Ni diffusion along the coincidence interface of Rh(111) with Ti-terminated TiN(111) (matched at 16:13 surface cells, rotated by 13.9°, TiN strained by -0.4% and -0.4%) was studied in RPBE (remark: the same calculation in r2SCAN missed its lab check; an idealized interface; metastable, as the host can rebuild around the defect), where its migration barrier of the pair of substitutional Ni and a vacancy on Rh sites (along [-101]) equals 1.62 eV and its migration barrier of the pair of substitutional Ni and a vacancy on Rh sites (along [1-21]) equals 1.62 eV.